[HSE06 hybrid DFT] hydrogen interstitial (H_i) in amorphous In-Zn oxide with In:Zn = 1:5 (remark: a learned potential made the glass; not checked against measurements; some of its traps are shallow in r2SCAN, and may ionise in a larger cell): std. dev. across sites of the relative energy of OH with two neighboring trapped electrons vs. the hydride (charge -1) = 0.38 eV
[transition-state theory on rev-vdW-DF2//r2SCAN+rVV10] bare Co(0001) slab, reaction HfCp(OMe)3 → Hf(C5H5)(OMe)2* + OMe* (HfCp(OMe)3 = (cyclopentadienyl)trimethoxohafnium), 0.84 nm² cell, gas at 10 Pa (remark: this method missed its lab check on sticking probabilities; crowded by its periodic images; the product can fall back, so it assumes a further step that takes 1 s): common logarithm of the net per-site reaction rate in s⁻¹ at 150 °C, competition from other reactions ignored = -0.6, common logarithm of the net per-site reaction rate in s⁻¹ at 250 °C, competition from other reactions ignored = -3.5, common logarithm of the net per-site reaction rate in s⁻¹ at 350 °C, competition from other reactions ignored = -5.7, common logarithm of the net per-site reaction rate in s⁻¹ at 450 °C, competition from other reactions ignored = -7.3
[DD-r2SCAN] HfZrO4 [Pc], Si on Hf's site next to interstitial H, an ordered alloy, in its lowest form at each charge (remark: not checked against measurements): ΔV_rel (q = -1, EF = EV) = 7.5 Å3, relaxation volume for q = -1, EF at the CBM = 5.3 Å3, biaxial strain coefficient of the formation energy ((001) plane, tensile strain positive) in charge state -1, Fermi energy at the valence-band maximum = -171 meV/%, first derivative of the defect formation energy with respect to tensile strain, [100] uniaxial stress, q = -1, Fermi level pinned at the top of the valence band = -34 meV/%
[r2SCAN meta-GGA] amorphous In-Ga oxide (In:Ga = 3:1), H atom (neighbours In at 1.82 Å (which has 5 O), In at 1.91 Å (6 O); nearest O at 2.29 and 2.37 Å) at interstitial H (charge -1; as H on metal; nearest metals In at 1.8 Å, In at 1.9 Å, Ga at 2.8 Å, Ga at 3.0 Å and Ga at 3.7 Å) (remark: such values missed their lab check, which had only other elements; a learned potential made the glass; usually not the lowest form at this charge): ²H NMR quadrupolar coupling parameter C_Q = 0.058 MHz, η (EFG) = 0.38
[HSE06-D3(BJ)//r2SCAN+rVV10] 4H-SiC(0001) slab with every top-layer silicon atom terminated by one hydrogen atom, reaction Si-H* + BuSH → Si-SBu* + H2 (BuSH = butanethiol), 0.98 nm² cell (remark: r2SCAN+rVV10 missed its lab check on barriers; on the hexagonally stacked one of this polytype's two terraces): ΔE‡ (from the adsorbed state) = 2.16 eV, apparent barrier (transition state vs. separated reactants) = 1.66 eV
[PBEsol + Boltzmann transport with a constant mean free path] BaAlGe [P-6m2], r2SCAN structure (remark: the same calculation in r2SCAN missed its lab check; the lattice has imaginary phonons at 295 K in one or more functionals; so anisotropic that a polycrystal's value can lie far from the mean): ordinary Hall coefficient for B ∥ a and ωcτ ≪ 1 at 295 K (RH < 0 for electrons) = 1.58 ×10⁻¹⁰ m³/C, normal Hall coefficient at 295 K in a weak magnetic field parallel to c (negative for n-type conduction) = -2.95 ×10⁻¹⁰ m³/C, orientationally averaged weak-field ordinary Hall coefficient at 295 K = 0.069 ×10⁻¹⁰ m³/C
[DD-r2SCAN] InGaZnO₄ (IGZO) [P2/m], Li_Zn–N_O center, with its cations ordered, in its lowest form at each charge (remark: the supercell may bias an open shell's anisotropy; not checked against measurements): biaxial strain coefficient of the formation energy ((001) plane, tensile strain positive) in charge state +3, Fermi energy at the valence-band maximum = -16 meV/%, first derivative of the defect formation energy with respect to tensile strain, [100] uniaxial stress, q = +3, Fermi level pinned at the top of the valence band = -54 meV/%
[DFT (PBEsol)] wz-GaN with a cation-site La concentration of 33.3%, (0001) film at 0% biaxial strain, one quasi-random Ga32La16N48 cell, single domain (remark: not checked against measurements): elastic tensor component C11 = 160 GPa, elastic tensor component C12 = 92 GPa, elastic tensor component C13 = 100 GPa, elastic tensor component C33 = 200 GPa, elastic tensor component C44 = 32 GPa
[B3LYP-D4/C-PCM] fourth intermediate in the aqueous cleavage of the Si-N bond of Si(NH2)2F-NHSiH3 (a cluster model of silicon nitride) by water (helped by HF), 3 further explicit waters, etchant at 1 mol/L, associative path; at this point: adduct: r(Si–N_leaving) = 1.766 Å
[r2SCAN meta-GGA] Fe at the Σ5 (310)/[001] symmetric tilt GB in body-centred cubic Mo, one solute atom per 0.78 nm² (remark: not checked against measurements): energy change on moving the solute from a substitutional site in bulk Mo to its most stable site on either fracture surface = -0.89 eV
[DFT (PBEsol)] wz-ZnO with a cation-site Sr concentration of 4.17%, stress-free, one quasi-random Zn46Sr2O48 cell (remark: the same calculation in r2SCAN+rVV10 missed its lab check): ordinary component of the high-frequency dielectric tensor, E ⊥ c = 5.10, ε∞ (E ∥ c) = 5.15
[PBEsol on rescaled r2SCAN geometries] Nb (niobium) [Im-3m], unsupported Ø 0.79 nm nanowire with [100] axial orientation, made, 9 atoms per repeat (remark: functionals differ widely on its moments): largest local magnetic moment on any atom = 0.09 μ_B, lowest site magnetic moment (largest moment taken as positive) = 0.03 μ_B, signed sum of atomic magnetic moments in the 9-atom cell = 0.59 μ_B
[DFT-LDA] rutile TiO2 with 1 Hf for Ti in 8 formula units, (101) film clamped to the lattice of RuO2, space group P-1 (remark: not checked against measurements; for one orientation of the dopants): strain energy E_strain relative to the zero-stress cell = 36.0 meV per formula unit, average in-plane stress σ_avg (> 0 for tension) = -8.4 GPa, in-plane lattice-mismatch strain via basal parameter a (negative if compressive) = -3.41 %, εin-plane imposed through lattice constant c (tensile strain positive) = 4.12 %
[rev-vdW-DF2//r2SCAN+rVV10] Si0.5Ge0.5(100)-(2×1), with one H on each dimer atom, etch step (*Si)2(*SiH)GeH + H2O2(g) → (*Si)(*SiH)GeH(OH) + *Si(OH) (H2O2 breaking the Ge-Si back bond), at a site where one Ge atom starts bonded to H at 1.54, Si at 2.40, Si at 2.41, Si at 2.44 Å, 1.22 nm² cell (remark: not checked against measurements; one random arrangement of the alloy): E_ads of the reactant prior to reaction (more negative = stronger binding) = -0.27 eV, E(product) − E(separated reactants) = -3.34 eV
[r2SCAN+rVV10] single Co adatom on one layer of pseudomorphic Ag on Ru(0001) (remark: the added element's arrangement is assumed): shortest interatomic distance to Ag at the equilibrium adsorption site (lowest in energy) = 2.56 Å, vertical distance above the outermost atom of the clean surface, at the minimum-energy site = 2.00 Å, net atomic charge from Bader analysis at the most stable site = 0.25 e, size of the adatom's Hirshfeld spin moment at its lowest-energy binding site = 2.16 μ_B, energy in the hcp hollow less that in the fcc hollow = 0.023 eV
[r2SCAN+rVV10] wurtzite-type Zn₀.₆₇Mg₀.₃₃O substituted with sodium on 4.17% of the cation sites and compensating oxygen vacancies on 2.08% of the oxygen sites, stress-free, one quasi-random Zn30Mg16Na2O47 cell: average Born effective charge of Zn perpendicular to the c axis = 1.98 e, average Born effective charge of Zn, ∥ c = 2.04 e, average Born effective charge of Mg perpendicular to the c axis = 1.88 e, average Born effective charge of Mg, ∥ c = 1.94 e, average Born effective charge of Na perpendicular to the c axis = 1.03 e, average Born effective charge of Na, ∥ c = 1.06 e
[PBE0-D3(BJ)/SMD//B3LYP-D4] the aqueous cleavage of the Ga-N bond of Ga(OH)2(H2O)-NH2 (a cluster model of GaN) by HF, 3 further explicit waters, etchant at 1 mol/L, a path on which the metal first binds the new group (remark: this method missed its lab check; the change with temperature is unreliable; the metal has fewer neighbors than in many solids, so may react far more easily than its film; the metal may hold too few waters; ωB97M-V's barriers on metals are below measured ones): common logarithm of the transition-state theory (TST) rate per bond per second in 1 molar etchant at 80 °C = 6.2
[r2SCAN ΔSCF on r2SCAN+rVV10 geometries] am-Al₂O₃ with a surface OH concentration of 7.2 per nm², C atom (bonded to 3 H and C; one of 2 alike) of intact adsorbed iPrOH, coverage 0.90 per nm² (remark: one small patch, and a learned potential made the glass; the surface is metastable, as it has a lower form): C 1s core-electron binding energy (CEBE) from the adsorbate-free substrate's vacuum level on a scale anchored to one measured line = 290.70 eV
[ωB97M-V//ωB97X-D3(BJ)] SiI₃⁻ formation by gas-phase elimination of atomic Cl from SiClI₃⁻ (remark: not checked against measurements): 0 K dissociation energy = 2.68 eV
[r2SCAN meta-GGA] N on O's site in amorphous In-Ga-Zn oxide (In:Ga:Zn = 2:1:2), charge -1, as a nitride ion, with N bonded to Ga at 1.93 Å, Ga at 1.94 Å, In at 2.07 Å, In at 2.18 Å (remark: a learned potential made the glass): highest defect-mode frequency in the harmonic, fixed-host approximation = 700 cm⁻¹, net atomic charge of that N from Bader analysis = -1.58 e
[optB88-vdW] Pt (platinum) [Fm-3m]: relaxed volume difference with respect to the rev-vdW-DF2 value = 2.0 %
[HSE06 ΔSCF] SiO₂/4H-SiC structure with polar interfaces, O atom (bonded to 1 C at 1.47 Å and 1 Si at 1.64 Å with an angle of 115°; bonded to the added C; 0.8 Å into the amorphous SiO2 from the interface at the Si face (0001) of 4H-SiC) at interstitial C (charge 0; 1.0 Å into the amorphous SiO2 from the interface at the Si face (0001) of 4H-SiC) in a stack (remark: atoms' shifts narrowly missed their lab check; one small model of the interface; a bond of the stack has broken): O 1s core-level shift relative to the same atom in the defect-free structure = -0.39 eV
[PBE0-D4//rev-vdW-DF2] Rh(acac)3(s), molecular crystal, space group P21/c, 4 formula units per primitive cell, hypothetical packing copied from the Cr analogue (remark: the same calculation in rev-vdW-DF2 missed its lab check on differences between like compounds): electronic sublimation energy (no vibrational corrections) = 136.1 kJ mol⁻¹, Δ_subH at 298 K = 129.3 kJ mol⁻¹, D4 dispersion correction to the static sublimation energy = 142.5 kJ mol⁻¹
[binary-encounter-Bethe (BEB) theory on Hartree-Fock orbitals with an ωB97M-V threshold] gaseous TaCl4(O2CH), name: tetrachloro(formato)tantalum (remark: not checked against measurements; Hartree-Fock's electronic state may differ from DFT's): total electron-impact ionization cross section at 100 eV = 18.6 Å², total electron-impact ionization cross section at 200 eV = 15.1 Å², total electron-impact ionization cross section at 500 eV = 9.01 Å², total electron-impact ionization cross section at 1000 eV = 5.50 Å²
[r2SCAN ΔSCF on r2SCAN+rVV10 geometries] bare TiN(100), C atom (bonded to 3 H and C; 4.3 Å above the adsorbate-free surface's top heavy atom) of intact adsorbed tBuCOOH, coverage 0.86 per nm² (remark: not checked against measurements; at best metastable, as a reacted form is lower): initial-state part of the C 1s shift (relative to C bonded to 3 H and C in gaseous tBuCOOH, after adding the adsorbate-free surface's work function) = -0.46 eV
[r2SCAN-D4//ωB97X-D3(BJ)] gas-phase dissociative ionization e⁻ + n-C3F7OCF=CF2 → CF2CFOCF2CF2⁺ (rearranged) + CF3 + 2 e⁻, parent molecule: perfluoro(propyl vinyl ether): thermochemical threshold Eth(0 K) = 11.69 eV
[optB88-vdW//rev-vdW-DF2] cyclo-CH₂CH₂CH₂CH₂CH₂CH₂CHCH adsorbed on Rh(211) (remark: the same calculation in rev-vdW-DF2 missed its lab check): energy of adsorption (negative = exothermic) = -2.10 eV, formation energy referenced to gas-phase CH₄ and H₂ = 4.72 eV
[B2GP-PLYP-D3(BJ)//ωB97X-D3(BJ)] the gas-phase dissociation Ru(acac)(cod) → Ru(acac) + cod, acac: acetylacetonato, cod: 1,5-cyclooctadiene (remark: not checked against measurements; a ground state's spin is unsure): bond dissociation energy at 0 K = 4.23 eV
[r2SCAN on HSE06 geometries] silicon-I, Te_Si defect, charge +1, spin 1/2, about Td symmetry, nucleus: Si with 4 Si at 2.35 to 2.36 Å, 3.64 Å from the atom with the most spin, mean of 12 alike (remark: probably depends on the cell's size; sensitive to the k-mesh; the isotropic part lacks core polarization): ²⁹Si isotropic hyperfine coupling constant = -5.83 MHz, silicon-29 dipolar hyperfine coupling constant (A∥ − A_iso)/2 = -0.30 MHz
[HSE06 hybrid DFT] interstitial H near the interface of Al2O3 on Al0.25Ga0.75N(0001), 2.4 Å into the amorphous Al2O3 from interface 1, the Ga face, (0001), of Al0.25Ga0.75N against Al2O3, bonded to 1 O at charge +1, bonded to 3 Al at charge -1 (remark: one site in one model; one charge is only metastable; its depth differs with its charge; this method missed its lab check): E(+1/0) − EV, with EV of Al₀.₂₅Ga₀.₇₅N = 4.74 eV, (+1/0) charge transition level below the CBM of Al₀.₂₅Ga₀.₇₅N = -1.02 eV, (+1/0) charge transition level above the VBM of amorphous Al₂O₃ = 5.16 eV, (+1/0) charge transition level below the CBM of amorphous Al₂O₃ = 0.28 eV
[B2GP-PLYP-D3(BJ)//ωB97X-D3(BJ)] gaseous InI3, name: indium triiodide (remark: not checked against measurements): vertical ionization potential = 9.57 eV, adiabatic IE = 9.14 eV, adiabatic electron affinity = 2.39 eV
[TASK] interstitial H near the interface of Al2O3 on 4H-SiC(0001), 4.9 Å into the amorphous Al2O3 from interface 1, the Si face, (0001), of 4H-SiC against Al2O3, bonded to 1 O at charge +1, bonded to 2 Al at charge -1 (remark: one site in one model; one charge is only metastable; the same calculation in HSE06 missed its lab check): (+1/0) charge transition level above the VBM of 4H-SiC = 3.28 eV